Calculated properties

We ran ωB97M-V/C-PCM//B3LYP-D4 on Si–O bond cleavage in Si(OSiH$_{3}$)(OH)$_{2}$-OH (a cluster model of SiO$_{2}$) by HF$_{2}$⁻ in aqueous solution (with 3 extra explicit water molecules and 1 M etchant, via an associative route) (remark: this method missed its lab check) and found that its Gibbs energy ΔG of the post-reactive complex relative to the reactants at infinite separation (25 °C) is -0.3 kJ/mol.

When gaseous Zn(SMe)2 (name: bis(methanethiolato)zinc) is calculated with ωB97M-V//ωB97X-D3(BJ), the Zn 4s weight in the excess-electron MO of the relaxed anion is 46 %, the S 3p weight in the excess-electron MO of the relaxed anion is 24 %, the weight of the relaxed anion's excess-electron orbital outside the span of the occupied free-atom shells is 24 % and the r$_{rms}$ (added-electron orbital, anion at its optimized geometry) is 2.3 Å.